Simulation summary

Task: estimate the r²SCAN result for Hf₄Mg₂CN (space group P3̄m1, No. 164).
Answer: mean Bader charge (Mg) 1.22 e, mean Bader charge (Hf) 0.49 e, mean Bader charge (C) -2.32 e and mean Bader charge (N) -2.05 e